| formula | system | method | remark | Ir-Cl separation at the saddle point for the dissociating bond [Å] | magnitude of the imaginary vibrational wavenumber at the saddle point, slab kept rigid [cm⁻¹] | net Bader charge of the adsorbate at the transition state [e] | change in forward activation energy on including zero-point energy [eV] |
|---|---|---|---|---|---|---|---|
| dissociation of adsorbed IrCl3 into adsorbed IrCl2 and Cl on Si-precovered Ir(111) (7.8 Si atoms per nm²) | lateral cell area: 1.03 nm² | rev-vdW-DF2 | the surface itself rearranges | 2.89 | 102 | -2.07 | -0.01 |